| crystal | system | theory | remark | result |
|---|---|---|---|---|
| bare GaN(10-10) | ordered monolayer of the phosphonic acid C12H27O3P (R-PO(OH)2 → RPO3H* + H*, R = dodecyl, H* on a surface anion) | BEEF-vdW on rev-vdW-DF2 geometries | not checked against measurements; a small difference, which magnifies errors; at one density or more, protons moved, so the layer isn't quite the equation's product | reaction energy ΔE_r per molecule inserted into the monolayer (from 2.43 to 3.04 molecules/nm², negative if downhill) -5.6 eV; reaction energy ΔE_r per molecule inserted into the monolayer (from 3.04 to 4.06 molecules/nm², negative if downhill) -2.3 eV |
| 4H-SiC(0001), with one OH on each top Si atom | ordered monolayer of the aminosilane C8H21NSi (O-H* + R-SiMe2(NMe2) → O-SiMe2R* + HNMe2, R = butyl) | r2SCAN+rVV10 on rev-vdW-DF2 geometries | not checked against measurements; on the hexagonally stacked one of this polytype's two terraces; a small difference, which magnifies errors; at one density or more, the reference surface relaxed to a lower form | reaction energy ΔE_r per molecule inserted into the monolayer (from 2.44 to 3.05 molecules/nm², negative if downhill) -0.4 eV |
| bare Ta(110) | ordered monolayer of the carboxylic acid C19H38O2 (R-COOH → RCOO* + ½ H2, R = octadecyl) | rev-vdW-DF2 | not checked against measurements; a small difference, which magnifies errors; at one density or more, a carboxylate has bent over, and binds through its carbon too | reaction energy ΔE_r per molecule inserted into the monolayer (from 3.72 to 4.35 molecules/nm², negative if downhill) -3.2 eV; reaction energy ΔE_r per molecule inserted into the monolayer (from 4.35 to 5.21 molecules/nm², negative if downhill) -3.8 eV |
| bare CoSi2(111), ending in a Si-Co-Si trilayer | ordered monolayer of the phosphonic acid C12H27O3P (R-PO(OH)2 → RPO3H* + ½ H2, R = dodecyl) | BEEF-vdW on rev-vdW-DF2 geometries | not checked against measurements; a small difference, which magnifies errors; at one density or more, a proton has passed between the heads, so the equation gives their average form; at one density or more, includes a rearrangement of the surface | reaction energy ΔE_r per molecule inserted into the monolayer (from 3.28 to 4.10 molecules/nm², negative if downhill) -2.5 eV |
| bare tetragonal SrTiO3(001), SrO-ended | ordered monolayer of the phosphonic acid C6H7O3P (R-PO(OH)2 → RPO3H* + H*, R = phenyl, H* on a surface anion) | rev-vdW-DF2 | not checked against measurements; a small difference, which magnifies errors; at one density or more, protons moved, so the layer isn't quite the equation's product; at one density or more, includes a rearrangement of the surface | reaction energy ΔE_r per molecule inserted into the monolayer (from 2.20 to 3.30 molecules/nm², negative if downhill) -2.2 eV |
| clean monoclinic WO3(001) | ordered monolayer of the thiol C6HF5S (R-SH → RS* + H*, R = pentafluorophenyl, H* on a surface anion) | BEEF-vdW on rev-vdW-DF2 geometries | not checked against measurements; a small difference, which magnifies errors; at one density or more, protons moved, so the layer isn't quite the equation's product | reaction energy ΔE_r per molecule inserted into the monolayer (from 1.84 to 3.69 molecules/nm², negative if downhill) -0.7 eV |
| bare α-Al2O3(1-102) | ordered monolayer of the carboxylic acid C9H18O2 (R-COOH → RCOO* + H*, R = octyl, H* on a surface anion) | r2SCAN+rVV10 on rev-vdW-DF2 geometries | not checked against measurements; a small difference, which magnifies errors | reaction energy ΔE_r per molecule inserted into the monolayer (from 2.74 to 4.11 molecules/nm², negative if downhill) -4.1 eV |
| clean silver (111) surface | ordered monolayer of the carboxylic acid C11H5F17O2 (R-COOH → RCOO* + ½ H2, R = 1H,1H,2H,2H-perfluorodecyl) | optB88-vdW on rev-vdW-DF2 geometries | not checked against measurements; a small difference, which magnifies errors | reaction energy ΔE_r per molecule inserted into the monolayer (from 2.32 to 2.78 molecules/nm², negative if downhill) -1.6 eV; reaction energy ΔE_r per molecule inserted into the monolayer (from 2.78 to 3.47 molecules/nm², negative if downhill) -1.9 eV |
| Ge(111):H (1 H per topmost Ge) | ordered monolayer of the alkene C8H8 (Ge-H* + R-CH=CH2 → Ge-CH2CH2R*, R = phenyl) | r2SCAN+rVV10 on rev-vdW-DF2 geometries | not checked against measurements; a small difference, which magnifies errors | reaction energy ΔE_r per molecule inserted into the monolayer (from 3.61 to 4.81 molecules/nm², negative if downhill) -1.2 eV |
| clean platinum (111) surface | ordered monolayer of the sulfonic acid C18H38O3S (R-SO3H → RSO3* + ½ H2, R = octadecyl) | BEEF-vdW on rev-vdW-DF2 geometries | not checked against measurements; a small difference, which magnifies errors; at one density or more, includes a rearrangement of the surface | reaction energy ΔE_r per molecule inserted into the monolayer (from 3.75 to 4.28 molecules/nm², negative if downhill) -0.7 eV; reaction energy ΔE_r per molecule inserted into the monolayer (from 4.28 to 5.00 molecules/nm², negative if downhill) 1.5 eV |
| bare TiN(100) surface | ordered monolayer of the amine C4H11N (R-NH2 → RNH2*, R = butyl) | rev-vdW-DF2 | not checked against measurements; a small difference, which magnifies errors | reaction energy ΔE_r per molecule inserted into the monolayer (from 3.20 to 3.74 molecules/nm², negative if downhill) -0.6 eV; reaction energy ΔE_r per molecule inserted into the monolayer (from 3.74 to 4.48 molecules/nm², negative if downhill) -0.9 eV |
| bare rutile SnO2(110) | ordered monolayer of the carboxylic acid C3H6O2 (R-COOH → RCOO* + H*, R = ethyl, H* on a surface anion) | rev-vdW-DF2 | not checked against measurements; sensitive to the slab's thickness; a small difference, which magnifies errors | reaction energy ΔE_r per molecule inserted into the monolayer (from 2.33 to 3.11 molecules/nm², negative if downhill) -1.9 eV |
| clean rutile TiO2(110) slab | ordered monolayer of the carboxylic acid C12H22O2 (R-COOH → RCOO* + H*, R = undec-10-enyl, H* on a surface anion) | rev-vdW-DF2 | not checked against measurements; sensitive to the slab's thickness; a small difference, which magnifies errors; at one density or more, protons moved, so the layer isn't quite the equation's product | reaction energy ΔE_r per molecule inserted into the monolayer (from 2.61 to 3.49 molecules/nm², negative if downhill) -2.1 eV |